compound	space group	case	method	remark	result
conversion of surface-bound cyclo[CH(SiCl2)CHCHCHCH] to surface-bound cyclo[CH(SiCl)CHCHCHCH] and one chlorine adatom on the scandium/silicon-terminated (010) face of ScSi (cell edges c < a < b)	-	-	rev-vdW-DF2	not checked against measurements; the program warned about an electronic state	energy of reaction with all species adsorbed separately 0.21 eV
α-quartz silica	No. 154	P_Si-F_O pair, q = 0, point group C1	PBEsol at r²SCAN's lattice	-	mean separation of the defect's phosphorus atom from 3 neighbouring oxygen atoms 1.636 Å; F-Si bond distance at the defect site 1.583 Å
stepped (000-1) surface of 4H-SiC (bilayer step height), all other surface sites capped by H	-	reaction B(CH3)3(g) → B(CH3)2* + CH3* (dissociative adsorption; B(CH3)2 goes to the C atom and CH3 to the Si atom) at an atom of a step's edge and the lower terrace's nearest (bare Si and bare C), lateral cell area of 2.62 nm²	r²SCAN+rVV10	not checked against measurements	reaction energy with the separated reactants as the zero of energy, to the product -1.91 eV
the gas-phase reaction AsH2(vinyl) → AsH3 + C2H2	-	-	transition-state theory on ωB97M-V//PBE0-D3(BJ)	not checked against measurements	log10(k∞/s⁻¹) at 200 °C -27.4; log10(k∞/s⁻¹) at 300 °C -20.3; log10(k∞/s⁻¹) at 400 °C -15.3
fluorinated monoclinic HfO2(-111), with 18.3 F per nm²	-	one impact of a neutral 25 eV H atom, incident along the normal, on a line that passes 1.14 Å from F 1.0 Å above the top and 1.30 Å from Hf 0.5 Å below the top, slab at 0 K, depths below the host's highest atom, negative above it	r²SCAN molecular dynamics	one trajectory, not a mean	instantaneous separation r between the projectile and its nearest neighbour at 5.7 fs 1.31 Å; instantaneous separation r between the projectile and its nearest neighbour at 6.7 fs 1.04 Å; instantaneous separation r between the projectile and its nearest neighbour at 14.8 fs 1.14 Å; instantaneous separation r between the projectile and its nearest neighbour at 25.5 fs 1.10 Å; instantaneous separation r between the projectile and its nearest neighbour at 30.4 fs 0.58 Å; instantaneous separation r between the projectile and its nearest neighbour at 34.3 fs 1.08 Å
clean CoSi2(111) with the surface stacking sequence Si/Co/Si	-	O atom (in C4H10AlO; bonded to C and Al, and to Si of the surface) of reacted AlMe2(OiPr) (split into C4H10AlO (on Co and Si) and CH3 (on Si)), surface coverage 0.91 nm⁻²	r²SCAN+rVV10	other products may be lower	bond length d(O-C) 1.49 Å; bond length d(O-Al) 1.86 Å; adsorbate–surface O–Si bond length 1.79 Å; height z (z = 0 at the top heavy atom of the adsorbate-free surface) 1.7 Å
ruthenium aluminide(110) surface	No. 221	-	optB88-vdW//rev-vdW-DF2	not checked against measurements	surface energy γ 2.3 J m-2
H-terminated Si0.5Ge0.5(100)-(2×1) with one H per dimer atom	-	etch step (*Si)Ge(OH)3 + H2O(g) → *SiH + Ge(OH)4(g) (H2O breaking the last Ge-Si back bond; once the site has reacted with 2 H2O), reaction site: Ge, initial bonds to O: 1.78, 1.79 and 1.80 Å, to Si: 2.39 Å, bond broken: 2.39 Å, cell area: 1.22 nm²	HSE06-D3(BJ)//r²SCAN+rVV10 with a CCSD(T) cluster correction	r2SCAN+rVV10 missed its lab check on barriers; a higher saddle may lie on the way; may include the relief of strain in an etched pit; one random arrangement of the alloy; the saddle covers only part of the step	ΔE‡_rev (adsorbed products → TS) 2.01 eV
amorphous Ga-Zn-O with Ga:Zn = 1:1	-	O atom (bonded to 2 Ga and 1 Zn at 1.81 to 1.98 Å), quenched sample no. 1, free of defects	r²SCAN	such values missed their lab check; a learned potential made the glass	¹⁷O QCC (C_Q) 4.86 MHz; electric field gradient asymmetry parameter 0.76
amorphous InGaZnO4 of low density (4.75 g/cm³)	-	metal atom (of those within 4 Å) whose 1s level changes most at interstitial H (charge +1)	r²SCAN	such values missed their lab check; a learned potential made the glass; some sites include a lasting rearrangement of the glass	arithmetic mean of the unsigned ⁷¹Ga quadrupole couplings C_Q (eQV_zz/h) at 10 such gallium sites 20.3 MHz; ⁷¹Ga QCC magnitude (C_Q), min. of 10 sites where the metal is Ga 13.2 MHz; greatest absolute value of e²qQ/h (C_Q) for ⁷¹Ga among 10 such sites occupied by gallium 27.1 MHz; ⁷¹Ga NMR C_Q magnitude spread (1σ, 10 sites where that atom is Ga) 4.4 MHz
β-Si3N4(0001) with surface densities of 6.0 nm⁻² for NH2 and 6.0 nm⁻² for NH	-	band of the rock of SiH3 bonded to N (the lower in wavenumber of 2 such; one mode per cell) at the reacting site after the step N-H* + SiH3(NiPr2) → N-SiH3* + HNiPr2, A_cell = 1.5 nm²	GGA-PBEsol	such values missed their lab check in r2SCAN+rVV10; the product may have lower forms	harmonic vibrational frequency 711 cm-1
monoclinic HfO2(010) between TiN(001) electrodes	-	added O atom (bonded to 3 Hf at 2.10 to 2.20 Å and 1 Ti at 2.16 Å; 2.1 Å into the monoclinic HfO2(010) from the electrode's outer plane) at interstitial O (2.1 Å into the monoclinic HfO2(010) from the electrode's outer plane) in a stack	LAK ΔSCF on r²SCAN geometries	atoms' shifts narrowly missed their lab check; one small model of the interface; the stack has a lower, rebuilt form; includes a wider rearrangement of the stack; atoms move off their sites; the shift's zero is unsure by a few tenths of an eV	O 1s binding energy shift referenced to the average in defect-free monoclinic HfO2(010) at 3–5.5 Å from the metal 0.20 eV
fcc-Cu(111)/B20-PdAl(001) interface	-	sequence from the lowest layer up, 17:4 near-coincidence of surface cells, strains within 1.7%, 5° rotation between one crystal's close-packed rows and the next's	r²SCAN	an idealized interface	Bader charge per area on the lower Cu (positive = electron loss) -1.8 e/nm²; net charge per unit area of the upper PdAl from Bader analysis 1.8 e/nm²
zinc blende AlN doped with 8.33% Er on the cation sites	-	fully relaxed Al44Er4N48 supercell, one special quasi-random structure	LDA	not checked against measurements	ΔE relative to wurtzite 56.2 meV per formula unit
antipolar orthorhombic (Pbca) Hf0.5Zr0.5O2 with Sc on 6.25% of the cation sites and compensating vacancies on 1.56% of the O sites	-	clamped to the polar phase's (001) plane at -2% biaxial strain, in its own lowest orientation, one quasi-random Hf15Zr15Sc2O63 cell	r²SCAN+rVV10	-	volume/cation 33.25 Å3; (σ_xx + σ_yy)/2 with z along the plane normal, tensile positive -0.3 GPa
bare TiN(100) versus amorphous Si3N4 with 4.3 NH2 and 4.3 NH per nm²	-	initial uptake of bis(ethylcyclopentadienyl)ruthenium after the inhibitor butanal (100 Pa; a layer with a one-molecule gap in each cell wherever it stays), precursor at 10 Pa	transition-state theory on r²SCAN+rVV10 (no better than guessing on published processes)	this method missed its lab check on sticking probabilities; first steps on ideal surfaces, not a film's selectivity; one patch of a glass that a learned potential made; the slab has a lower form; this approach missed its lab check on selectivity; uptake on Si3N4 is rough; uptake on TiN(100) is rough	orders of magnitude in uptake-rate ratio, TiN(100) over Si3N4, at 150 °C 0.9; orders of magnitude in uptake-rate ratio, TiN(100) over Si3N4, at 250 °C 0.8; orders of magnitude in uptake-rate ratio, TiN(100) over Si3N4, at 350 °C 0.8